Computed values

Co3ZnSi5 (space group P3m1), +2.4% biaxial strain in the (0001) plane by PBE → unit cell dimension a 3.878 Å, c 9.342 Å, crystallographic density Dx 5.220 g/cm3, avg. NN distance rNN 2.318 Å, smallest first-neighbour distance of zinc 2.402 Å, maximum first-shell bond length around zinc 2.781 Å
Ga3NPAs (space group #156) by LDA → formation energy from the elements -0.3 eV atom⁻¹